ordered Cs0.5Li0.5Cl in No. 129 was studied in hybrid DFT (HSE06), where its theoretical band gap equals 6.4 eV.
Tl2Cu2O3 in No. 12 was studied in r2SCAN+rVV10, where its shear modulus equals 21 GPa and its Young's modulus equals 56 GPa.